crystal	system	theory	remark	longest C-F bond length within the adsorbate [Å]
Rh(hfac)(CO)2 adsorbed on Rh(111) precovered with 7.6 O per nm²	1.57 nm² cell, hfac: hexafluoroacetylacetonate	rev-vdW-DF2	the layer rearranges into a higher form than its reference, and a lower one may exist; the layer has a lower arrangement that the search missed; the search may have missed a lower arrangement of the layer	1.36